Calculated properties

HfZrO4 (space group Pc), W on Hf's site next to interstitial H, net spin 0 μB at charge +3 and 1 μB at charge +2 by HSE06 hybrid DFT (remark: the pair isn't bound at some charges; such barriers missed their lab check, and real ones can be far lower) → classical electron capture barrier at charge +3 from the configuration coordinate diagram 0.94 eV, nonradiative electron capture barrier in the Marcus approximation, charge state +3 before capture 0.75 eV
rhombohedral LAO (space group No. 167), V<sub>La</sub>, total magnetic moment 1 μB for q = -2 and 0 μB for q = -3 by HISS (remark: such values missed their lab check) → effective phonon energy ħΩ in charge state -2, along the -2/-3 configuration coordinate 23 meV, relaxation energy in charge state -3, from the equilibrium geometry of charge state -2 1.53 eV, Huang-Rhys parameter for charge state -3, from the relaxed geometry of charge state -2 54, effective phonon energy ħΩ in charge state -3, along the -2/-3 configuration coordinate 24 meV, emission linewidth at 0 K for electron capture by the -2 charge state 0.54 eV
HfF<sub>4</sub> (100), ligand transfer F* + HBr → Br* + HF, which hands Br to a top Hf atom (originally bonded to 6 F), 1.52 nm² slab cell by r²SCAN+rVV10 → ZPVE correction to the activation barrier from the adsorbed state -0.06 eV, zero-point contribution to the energy of the transition state above the separated reactants 0.01 eV, ZPE contribution to the adsorption energy of the unreacted adsorbed state 0.07 eV, ZPE correction to the reaction energy (separated reactants → separated products) 0.05 eV
S at the asymmetric 61.9° grain boundary (1 -5 5)/(-7 -1 1) (Σ17) in fluorite CoSi2, energetically lowest configuration sampled, 3.96 solute atoms per square nanometre by DFT (PBEsol) (remark: not checked against measurements; the solute changed the boundary's structure; counted from an added atom in the bulk, though it's lower there on a host's site) → segregation energy from an interstitial site in bulk CoSi2 (negative if bound) (mean per solute atom) -1.17 eV
aqueous oxidation of the Si-B bond of SiH2(OH)-BH3⁻ (a cluster model of boron-doped silicon) by H2O2 with F⁻, 3 additional explicit water molecules, 1 M preassociated etchant, single-step oxidation by LC-ωPBE-D3(BJ)/SMD//B3LYP-D4 (remark: this method missed its lab check; the change with temperature is unreliable; continuum solvation is poor at so high a charge) → log10 of the pseudo-first-order Eyring rate constant per bond in s⁻¹ at 80 °C and 1 mol/L preassociated etchant -10.9
silicon nitride Si-N scission by OH⁻ with N(CH<sub>3</sub>)<sub>4</sub>⁺ (aqueous, cluster model Si(NHSiH<sub>3</sub>)(NH<sub>2</sub>)<sub>2</sub>-NHSiH<sub>3</sub>), associative route in 1 M pre-associated etchant with 3 extra explicit solvent waters by ωB97M-V/SMD//B3LYP-D4 (remark: this method missed its lab check) → ΔG(separated reactants → reactant complex) at 25 °C 25.6 kJ/mol, ΔG‡(TS1) vs. separated reactants (Si–O formation, 25 °C) 49.5 kJ/mol, ΔG for forming the first intermediate, an adduct, from the separate reactants at 25 °C 25.2 kJ/mol, G(TS2) − G(separated reactants) for H transfer at 25 °C 54.1 kJ/mol, ΔG(IM2) relative to isolated reactants (adduct, T = 25 °C) 51.0 kJ/mol, free energy of adduct intermediate IM3 with respect to the isolated reactants at 25 °C 44.9 kJ/mol
amorphous InGaZnO<sub>4</sub> with a low mass density of 5.53 g cm⁻³, O atom (neighbours Ga at 1.81 Å (which has 5 O), Zn at 1.92 Å (4 O), Zn at 1.93 Å (4 O); 3.36 Å from the defect) at an O vacancy (charge 0; the missing O was bonded to 2 In and 1 Ga; nearest metals Ga at 1.2 Å, In at 1.8 Å, In at 2.6 Å, Ga at 3.3 Å and Zn at 3.6 Å), broadened by 1 eV, energy scale aligned to the experimental peak of ZnO by LAK with a full core hole on r²SCAN geometries (remark: such values missed their lab check; a learned potential made the glass) → photon energy at which the O K-edge absorption cross section first reaches 0.25 Mb 532.71 eV, O K-edge XAS intensity-weighted average energy (IWAE, 528–548 eV) 538.61 eV, X-ray absorption peak energy E<sub>p</sub> (O K edge, 1st of 2 peaks) 535.0 eV, O K-edge NEXAFS peak energy (2nd peak out of 2) 537.5 eV
bare (0001) face of alpha-phase Al<sub>2</sub>O<sub>3</sub>, reaction AlCl3* + pyridine(g) → AlCl3(py)* (py = pyridine) at a top Al atom (originally bonded to 3 O), 1.37 nm² slab cell by ωB97M-V//r²SCAN+rVV10 (remark: not checked against measurements; a state may be metastable) → energy change on ligand uptake 1.09 eV